r²SCAN with semicore states predicts that a Ga atom (bonded to 6 O at 1.95 to 2.13 Å) in a-Ga2O3 (defect-free, quenched sample 5) (remark: such values missed their lab check; a learned potential made the glass; the sign means little, as η is near 1) has a quadrupole coupling C_Q of ⁷¹Ga of -4.7 MHz.

r²SCAN with semicore states predicts that a Ga atom (bonded to 5 O at 1.87 to 1.98 Å) in amorphous In-Ga-O with In:Ga = 1:5 (defect-free, quenched sample 3) (remark: such values missed their lab check; a learned potential made the glass; the sign means little, as η is near 1) has a quadrupole coupling C_Q of ⁷¹Ga of 16.3 MHz.